NaAgGeO3 (No. 25) by MACE-MPA-0 (machine-learned potential) => E_f -1.3 eV/atom
InGaSeTe (No. 99) by optB88-vdW (remark: doubtful: it includes the strain energy of another functional's geometry) => E_f -0.1 eV/atom
ZrPtS4 (zirconium platinum sulfide) (No. 10) by PBE+D3(BJ) => E_f -1.0 eV/atom
ordered PtGe0.4Si0.6 (No. 123) by SevenNet-0 (machine-learned potential) (remark: doubtful: it relaxed to a cell whose proportions differ from the given one's by over 8%) => E_f -0.3 eV/atom
intermetallic MgSnBi2 (No. 160) by PET-OMat-S (machine-learned potential) => E_f 0.0 eV/atom
PtFeRu2O6 (Cmmm) by PBE+U => E_f -1.3 eV/atom
HfTiWSi6 (hafnium titanium tungsten silicide) (No. 3) by PET-OMAD-S (machine-learned potential) => E_f -0.5 eV/atom
ScZnInC2 (scandium zinc indium carbide) (No. 115) by MACE-MPA-0 (machine-learned potential) => E_f 0.5 eV/atom
ordered TiS0.5Se1.5 (No. 164), P-3m1 atomic arrangement with 25% mixed pairs by PET-OMAD-S (machine-learned potential) (remark: doubtful: it includes the strain energy of another functional's geometry) => E_f -1.2 eV/atom
ScGa2AlO6 (scandium gallium aluminum oxide) (No. 146), R3 atomic arrangement with 23% mixed pairs by revPBE (remark: doubtful: it includes the strain energy of another functional's geometry) => E_f -2.3 eV/atom
Hf4Zr2CS5 (No. 8) by r2SCAN meta-GGA (remark: doubtful) => E_f -1.5 eV/atom
Y2ZrO5 (Pnma) by MACE-MPA-0 (machine-learned potential) => E_f -3.6 eV/atom
SrCaTiSnO6 (Pmm2) by RPBE (remark: doubtful: it includes the strain energy of another functional's geometry) => E_f -2.4 eV/atom
InAlO3 (indium aluminum oxide) (No. 155) by r2SCAN meta-GGA (remark: doubtful: it includes the strain energy of another functional's geometry) => E_f -2.5 eV/atom
PbZrO3 (Pnma) by WC (remark: doubtful: it includes the strain energy of another functional's geometry) => E_f -2.5 eV/atom
ordered GeS0.5Se0.5 (No. 38) by DFT-LDA (remark: doubtful: it includes the strain energy of another functional's geometry) => E_f -0.3 eV/atom
SnPtSe4 (tin platinum selenide) (No. 156) by DFT (PBEsol) (remark: doubtful: it includes the strain energy of another functional's geometry) => E_f -0.3 eV/atom
CoNiZn2O4 (cobalt nickel zinc oxide) (No. 12) by PBE+U => E_f -1.4 eV/atom
Sn2Ge2Se3Te (No. 6) by rev-vdW-DF2 => E_f -0.3 eV/atom
Sc2In3AlN6 (scandium indium aluminum nitride) (No. 69), Fmmm atomic arrangement with 67% mixed pairs by DFT (PBEsol) (remark: doubtful: it includes the strain energy of another functional's geometry) => E_f -0.7 eV/atom
HfCoNiSi2 (C2) by DFT (PBE) => E_f -0.7 eV/atom
InVTe4 (indium vanadium telluride) (No. 11), FM ordering by LAK (remark: doubtful: it includes the strain energy of another functional's geometry) => E_f -0.1 eV/atom
SrLiSn (P63/mmc) by MACE-MPA-0 (machine-learned potential) => E_f -0.5 eV/atom
K2MoO4 (potassium molybdenum oxide) (No. 227) by r2SCAN meta-GGA (remark: doubtful: it includes the strain energy of another functional's geometry) => E_f -2.3 eV/atom [experimental value: K2MoO4 (C2/m): formation enthalpy -1498.7 kJ/mol (298 K)]